Computed values

With r²SCAN, we obtain for Ti2CN (P4/nmm) a compression modulus of 281 GPa. With r²SCAN, we obtain for LiSc12(NH)(NH2)5F30 (P1, #1) a compression modulus of 30 GPa. With r²SCAN, we obtain for PbHfO3 (Pnma) a compression modulus of 72 GPa. In experiments on PbHfO3 (orthorhombic perovskite, Pbam), the bulk modulus is 142 GPa. With r²SCAN, we obtain for Er2OsPd (Fm-3m, #225) a compression modulus of 128 GPa. Calculations on Co3FeNb2O9 (P-3, #147) with r²SCAN+rVV10 yield a compression modulus of 184 GPa. With r²SCAN, we obtain for PdPtAl4 (P4/mmm, #123) a compression modulus of 130 GPa. With r²SCAN, we obtain for calcite-type SrCO3 (R-3c) a compression modulus of 69 GPa. When SrCO3 (strontianite (aragonite type), Pnma) is measured, the bulk modulus is 59 GPa (single crystal, 298 K, adiabatic, aggregate from single-crystal stiffnesses, Brillouin spectroscopy). With r²SCAN+U, we obtain for CaFe15InSi15O48 (P1) a compression modulus of 89 GPa. With r²SCAN, we obtain for RhPt2Cu (Cmmm, #65) a compression modulus of 249 GPa. With r²SCAN, we obtain for BaCu2O4 (P4/mnc, #128) a compression modulus of 63 GPa. Calculations on Cu2Te3I2 (R-3m, #166) with r²SCAN+rVV10 yield a compression modulus of 30 GPa. Calculations on Ni3Al2Sb2 (R-3m, #166) with PBEsol yield a compression modulus of 63 GPa. With r²SCAN+D4, we obtain for Y4As2Se3 (P-3m1, #164) a compression modulus of 38 GPa. Calculations on In3P6N13 (R3m, #160) with r²SCAN yield a compression modulus of 144 GPa. Calculations on Ba3SnTe5 (I4/mcm, #140) with r²SCAN+rVV10 yield a compression modulus of 28 GPa. With r²SCAN+U, we obtain for NaLaCo2O5 (P212121, #19) a compression modulus of 117 GPa. With r²SCAN, we obtain for Sn3GeO6 (R3) a compression modulus of 33 GPa. With r²SCAN+rVV10, we obtain for HgPdO2 (P21/c, #14) a compression modulus of 88 GPa. With PBEsol, we obtain for Y2ScSi2 (P4/mbm, #127) a compression modulus of 89 GPa. Calculations on La2SiO4Te (Pbcm) with r²SCAN+rVV10 yield a compression modulus of 113 GPa. With r²SCAN, we obtain for ScRh3Ge2 (Imma, #74) a compression modulus of 147 GPa. With r²SCAN, we obtain for RbAgCuVTe4 (Ama2, #40) a compression modulus of 18 GPa. Calculations on FeNi2 (Immm, #71) with r²SCAN yield a compression modulus of 203 GPa. With r²SCAN, we obtain for Pr2Pt2In (P4/mbm) a compression modulus of 94 GPa.